## A-type lanthanum oxide, Al–H complex (Al_{La}–H_{i}), charge 0, spin 1/2, about C1 symmetry, nucleus: La with 7 O at 2.41 to 2.99 Å, 3.8 Å from the atom with the most spin
HSE06 results
remark: this charge is never the stable one; the cell is far too small for this state; the isotropic part lacks core polarization
isotropic HFCC for lanthanum-139: 30.2 MHz
anisotropic ¹³⁹La hyperfine coupling constant b (A∥ = a + 2b): 9.91 MHz

## HfO2 (space group Pca21), La on Hf's site, charge 0, spin 1/2, about C1 symmetry, nucleus: La with 8 O at 2.29 to 2.97 Å, part of the defect, 2.32 Å from the atom with the most spin
r2SCAN on HSE06 geometries results
remark: a lower, rearranged state exists; the electron may be partly the host's own; the isotropic part lacks core polarization
isotropic HFCC for lanthanum-139: 129 MHz
anisotropic ¹³⁹La hyperfine coupling constant b (A∥ = a + 2b): 53.6 MHz